compound, space group, system, method, result
Ir8Ge, I4/mmm, on the lattice of Ni8Ge, r²SCAN, density of states within about 0.2 eV of the Fermi energy 0.787 states/eV per atom
I2Br, C2, +1% uniaxial strain along [100], SOGGA, electron effective mass 0.70 m0
tetragonal dimolybdenum boride, -, "+3% biaxial strain in the (100) plane, other dimensions held", r²SCAN, nearest-neighbor distance averaged over all atoms 2.410 Å; minimum distance from Mo to its nearest neighbors 2.410 Å; maximum first-shell Mo–neighbour separation r_max 3.137 Å
Ni2Ge, P-62m, -, SCAN+rVV10, calculated E_g 0.00 eV